## GeSi3 (space group R3m, no. 160)
GFN1-xTB (tight binding) results
softest optical mode frequency at q = 0 (negative if unstable): 79.10 1/cm